crystal; space group; case; functional; remark; result
a free-standing (-111) film of 6 cation layers cut from monoclinic (P21/c) ZrO2; -; bare, doped with 2 La for Zr and 1 O vacancy per 44 Å² cell, dopants in the second cation layer; r²SCAN+rVV10; "this method missed its lab check; includes a move of the O vacancy to the surface"; dopant segregation energy (mid-film reference, negative when segregation is favored) -0.372 eV per La
Si substituting for Co at the coincidence interface of B20 CoSi(001) with TiN(001); -; Co-site antisite (1.0 Å from the interface plane, one per 0.77 nm²), 4:9 commensurate cells, misorientation 0°, TiN strains -2.4% and -2.4%; r2SCAN; "not checked against measurements; an idealized interface, with no sites tried inside the TiN; r2SCAN probably overstates its magnetism; the host has moments that may be an artifact; the interface was relaxed in a higher electronic state"; solute segregation energy, referenced to a substitutional site in bulk CoSi (negative values favour segregation) -1.34 eV
amorphous In-Ga oxide (In:Ga = 1:2); -; O atom (bonded to 1 In and 3 Ga at 1.86 to 2.45 Å), defect-free, quenched sample 5; r²SCAN with semicore states; "such values missed their lab check; a learned potential made the glass; the sign means little, as η is near 1"; oxygen-17 quadrupolar coupling C_Q -2.59 MHz
MgSiO3 (amorphous); -; one Ar atom, at rest in the lowest-energy site of one cell, centered 2.69 Å from the nearest atom of the pristine glass, shortest contact Ar–O 2.82 Å; r²SCAN+rVV10; a learned potential made the glass; "harmonic vibrational frequency of the guest's highest mode with the glass atoms frozen 160 1/cm; 2nd highest guest harmonic frequency in the frozen-host approximation 90 1/cm; harmonic wavenumber ν̃ of the 3rd highest guest mode in a rigid glass matrix 50 1/cm"
reaction AlH3(N(CH3)3)* → AlH3* + N(CH3)3* on Al/Ni-terminated NiAl(110) precovered with 3.0 Me-amd per nm²; -; 1.64 nm² cell, Me-amd: N,N'-dimethylacetamidinate; harmonic transition-state theory on RPBE//rev-vdW-DF2; "getting through the layer probably has a higher barrier; may be too fast, as any rise to the separated fragments isn't counted; the reactant is unbound in this method, so this means little"; "log10 k_fwd (s⁻¹) at 200 °C -17.9; log10 k_fwd (s⁻¹) at 300 °C -13.0; log10 k_fwd (s⁻¹) at 400 °C -9.5"
CH3CH(CH3)OH* on Rh(111) at an acac precoverage of 1.9 nm⁻²; -; 1.57 nm² cell, acac: acetylacetonate; rev-vdW-DF2; this method missed its lab check on clean surfaces; adsorption energy ΔE_ads (exothermic negative) -1.10 eV
titanium interstitial in hydrogenated SiCN glass, 21 at.% hydrogen; -; E_F at midgap; HSE06 on r²SCAN geometries; "not checked against measurements; the glass is a bond-switching model; no lower charge was tried; the guest binds to a flaw of the glass in some cells"; thermodynamically stable charge state 0.00 e
HfAu3; Pmmn; (010) top surface, current in that plane and perpendicular to [100], single crystal with fully diffuse surfaces, with the a axis shorter than b; r²SCAN + a Boltzmann size-effect model; "not checked against measurements; its bulk resistivity comes from a calculation that missed its lab check"; "thin-film resistivity at 295 K and 5 nm thickness 58.4 micro-ohm cm; thin-film resistivity at 295 K and 10 nm thickness 46.2 micro-ohm cm; thin-film resistivity at 295 K and 20 nm thickness 39.9 micro-ohm cm"
GaSb-I; -; vacancy–H defect pair (V_Ga–H_i), charge state -2; r2SCAN; "such values missed their lab check, which had only other elements; one k-point can split like atoms by about 0.3 eV"; "initial-state shift in Sb 3d core-electron binding energy (ΔCEBE) from its perfect-crystal value, for a single atom 2.3 Å from the defect center -0.17 eV; ΔE_B(Sb 3d) relative to the perfect crystal (initial state, mean of 3 atoms 2.6 Å from the defect centre) -0.90 eV; ΔE_B(Ga 2p) relative to the perfect crystal (initial state, mean of 3 atoms 3.9 Å from the defect centre) -0.28 eV; ΔE_B(Ga 2p) relative to the perfect crystal (initial state, mean of 6 atoms 4.3 Å from the defect centre) -0.48 eV; ΔE_B(Ga 2p) relative to the perfect crystal (initial state, mean of 3 atoms 4.7 Å from the defect centre) -0.49 eV"
amorphous In-Ga-Zn oxide (In:Ga:Zn = 4:1:1); -; "O atom (bonded to 4 In; 3.16 Å from the defect) at an O vacancy holding one H (charge +1; as H on metal; the missing O was bonded to 3 In; nearest metals In at 2.1 Å, In at 2.2 Å, In at 2.2 Å, In at 3.0 Å and In at 3.5 Å)"; r2SCAN; "not checked against measurements; a learned potential made the glass; without the cell's charged background, about 0.2 eV higher per unit of positive charge; with the core hole its sign may differ"; "initial-state O 1s core-level shift (CLS) from the mean O binding energy in the defect-free film 0.28 eV; defect-induced initial-state shift in the O 1s binding energy of the same atom 0.13 eV"
a free-standing (100) film of 6 cation layers cut from antipolar orthorhombic (Pbca) Hf0.5Zr0.5O2; -; indexed on a 10.0 × 5.2 × 5.1 Å cell, Hf and Zr in alternate planes, with 2 NH3 taken up on each face per 27 Å² cell; r²SCAN+rVV10; "not checked against measurements; the bare film is only metastable"; E_ads per NH3 on the clean slab (negative if exothermic) -1.415 eV
amorphous SiO2 surface with 4.1 OH groups per nm²; -; "band of the O-H stretch of hydrogen-bonded OH bonded to Si (the 2nd highest in wavenumber of 3 such; one mode per cell) at the reacting site after the step O-H* + SiMe3(OEt) → O-SiMe2(OEt)* + CH4, in-plane cell area of 1.5 nm²"; r²SCAN+rVV10; "one small patch, and a learned potential made the glass; the product may have lower forms"; "mean length of the bonds involved in the stretch 0.981 Å; Cartesian spring constant between the bonded atoms along the internuclear axis 39.8 eV/Å²; H···O hydrogen-bond length 1.67 Å"
initially bare Al(100), after adsorbing 9.4 I per nm²; -; 1.27 nm² cell; r²SCAN+rVV10; a rebuilt layer, which a real surface needn't reach; "⟨q_Bader⟩ before modification, lifted surface Al bonded to 3 added I 0.00 e; mean Bader charge on the modified surface, lifted Al bonded to 3 added I 1.59 e; ⟨d_Al–Al⟩ of intact back bonds prior to surface modification (lifted surface Al bearing 3 added I) 2.821 Å; mean Al–Al back-bond length after modification (intact bonds, lifted surface Al bound to 3 added I) 2.744 Å"
the reaction SiH4* + F* → SiH3* + HF* on Si-terminated tetragonal MoSi2(112) precovered with 16.9 F per nm²; -; 1.24 nm² cell; r²SCAN+rVV10//rev-vdW-DF2; "the same calculation in rev-vdW-DF2 missed its lab check on clean surfaces' barriers; the surface itself rearranges; the layer has a lower arrangement that the search missed; the layer rearranges into a lower form than its reference; may include a further rebuilding of the surface; the barrier may be too low, as DFT didn't follow the whole path"; activation barrier with respect to the separately adsorbed reactants 2.86 eV
amorphous In-Ga-Zn-O (In:Ga:Zn = 3:1:1); -; Zn atom (bonded to 4 O at 1.96 to 1.98 Å), pristine, quenched model 5; r²SCAN with semicore states; "such values missed their lab check; a learned potential made the glass"; ⁶⁷Zn NMR quadrupolar coupling parameter C_Q 17.8 MHz
rutile TiO2, clean (110) surface; -; ordered monolayer of the phosphonic acid C6H6F9O3P (R-PO(OH)2 → RPO3H* + H*, R = 1H,1H,2H,2H-perfluorohexyl, H* on a surface anion), 2.61 molecules/nm², 1 per cell; rev-vdW-DF2; sensitive to the slab's thickness; "count of tail torsion angles in the gauche state 0 per cell; ⟨N_bonds⟩ (molecule–surface) 2 per molecule; average distance from the adsorbate's O to the surface Ti atoms it is bonded to 2.04 Å"
amorphous In-Ga-Zn-O (In:Ga:Zn = 1:4:1); -; "O atom (bonded to 1 In and 2 Ga; 3.49 Å from the defect) (the higher in coupling of 2 such) at interstitial H (charge -1; as a hydroxyl; nearest metals Ga at 2.3 Å, Ga at 2.5 Å, Ga at 2.5 Å, Ga at 2.9 Å and In at 3.3 Å)"; r2SCAN; "such values missed their lab check; a learned potential made the glass; metals trap two of the electrons, and in HSE06 such forms are almost never as stable as charge +1; includes a lasting rearrangement of the glass"; "oxygen-17 quadrupolar coupling C_Q 5.25 MHz; electric-field-gradient (EFG) asymmetry η 0.86"
bare Mo(110); -; "band of the C-H stretch of CH bonded to two C and two Mo (the higher in wavenumber of 2 such; one mode per cell) at the reacting site after the step C5H5* → C5H4* + H* (earlier: Cp is adsorbed alone), 1.1 nm² cell"; rev-vdW-DF2; "not checked against measurements; the product may have lower forms"; IR intensity per cell with the field normal to the surface 0.0 km/mol
tetragonal ZrO2:Zn,W (P42/nmc, 3.12% Zn and 3.12% W relative to all cations); -; σ = 0, single SQS configuration, Zr30ZnWO64; HSE06 on r²SCAN+rVV10 geometries; the same calculation in r2SCAN+rVV10 missed its lab check; energy relative to the polar orthorhombic Pca2_1 phase 12.6 meV per formula unit
polar orthorhombic (Pca21) ZrO2 with Al on 6.25% of the cation sites and H on 3.12% of the anion sites; -; stress-free, one quasi-random Zr30Al2O62H2 cell, single domain, axis 1 the long one and 3 along the polarization as counted from fluorite; r²SCAN+rVV10; not checked against measurements; "stiffness matrix element C44 86 GPa; stiffness matrix element C55 74 GPa; stiffness matrix element C66 113 GPa"
tetragonal WSi2; I4/mmm; Be diffusion by exchange with a vacancy, replacing silicon, with a silicon-site vacancy as its partner; RPBE on r²SCAN geometries; "not checked against measurements; may not be converged with the cell's size"; vacancy–solute binding energy, positive for attraction -0.34 eV
alpha-GaN; -; As–As defect pair (As_N–As_N), spin-polarized, total moment 0 μB at charge state +2 and 1 μB at charge state +1; HSE06; such values missed their lab check; "energy released on relaxing charge state +2 from the equilibrium geometry of charge state +1 to its own 0.83 eV; Huang–Rhys S of the final charge state +2 after a vertical transition at the geometry of charge state +1 30; effective mode energy in charge state +2, one-dimensional +2/+1 configuration coordinate 24 meV; energy released on relaxing charge state +1 from the equilibrium geometry of charge state +2 to its own 0.98 eV; Huang–Rhys S of the final charge state +1 after a vertical transition at the geometry of charge state +2 42; effective mode energy in charge state +1, one-dimensional +2/+1 configuration coordinate 21 meV"
scission of the Si-N bond of Si(NHSiH3)2(NH2)-NH2 (a Si3N4 model cluster) by H2F3⁻ in aqueous solution; -; extra explicit waters: 3, etchant: 1 M, mechanism: associative; PBE0-D3(BJ)/SMD//B3LYP-D4; this method missed its lab check; "Gibbs free energy of the reactant complex relative to the separated reactants at 25 °C -5.0 kJ/mol; Gibbs free energy of the first transition state (Si-F bond formation) relative to the separated reactants at 25 °C 17.1 kJ/mol; G(adduct intermediate) − G(separated reactants) at 25 °C -38.0 kJ/mol; G_rel(TS2) at 25 °C (Si–N bond rupture, isolated reactants = 0) -14.4 kJ/mol; ΔG(separated reactants → product complex) at 25 °C -81.3 kJ/mol"
hydroxylated (010) face of beta-Ga2O3 bearing 5.8 terminal and 5.8 bridging OH groups per square nanometer; -; "surface Ga atom (bonded to 4 O, and to 2 O of the adsorbate; 1.9 Å below the adsorbate-free surface's top heavy atom) beside the adsorbed product of the step OH* + AcOH → OAc* + H2O, θ = 0.73 nm⁻²"; PBEsol ΔSCF on r²SCAN+rVV10 geometries; "its lab check passed, but had no case like this; the product may have lower forms"; XPS chemical shift of Ga 2p3/2 from the substrate component 0.06 eV